At the LDA level, Ag2CdSnTe4 (I-42m, #121) (remark: doubtful: it includes the strain energy of another functional's geometry) shows a formation energy of -0.11 eV/atom. At the WC level, V2Co (I4/mcm, #140) shows a density of states within about 0.4 eV of the Fermi level of 1.199 states/eV per atom. According to r2SCAN, CaPdAl6 (P4/mmm, #123) has a density of states within about 0.2 eV of the Fermi level of 0.278 states/eV per atom. At the PBEsol level, MgYCu2 (Fm-3m, #225) shows an elastic Debye temperature of 270.2 K. According to SCAN, VRu2Zn (P4/mmm) (-0.5% uniaxial strain along [110]) has a calculated band gap of 0.00 eV. According to rVV10, NbWS4 (C2/m, #12) has a volume of 19.1 Å³/atom. According to HSE06+D3, alpha-mercury(II) sulfide (strained +2.25% in shear between [0001] and [1-100]) has a calculated band gap of 2.57 eV. In the lab, unstrained HgS (red HgS, P3121) shows a band gap of 2.1 eV. According to PET-OMAD-S (machine-learned potential), LaCoAl6 (P4/mmm) has an elastic constant C44 of 54.66 GPa, a Poisson's ratio (Hill average) of 0.255, a longitudinal speed of sound in a polycrystal of 6.018 km/s, a transverse speed of sound in a polycrystal of 3.450 km/s and an elastic Debye temperature of 433.9 K.